DFT (PBEsol) run on 4H-SiC, silver on the silicon site, 4H phase, h site of the Si sublattice, -1 charge state, spin moment 2 μ_B (remark: rough, as its electronic state depends on the k-points; the force constants are rough; sensitive to a small gap between the defect's levels) finished: Ag self-force constant along the softest principal axis = 10.5 eV/Å², middle eigenvalue of the on-site force-constant matrix of Ag = 11.5 eV/Å², largest eigenvalue of the on-site force-constant matrix of Ag = 13.4 eV/Å²